Calculated properties

formula, space group, functional, electron work function [eV]
monoclinic Pt5Ge (110) surface, C2/m, r2SCAN meta-GGA, 5.2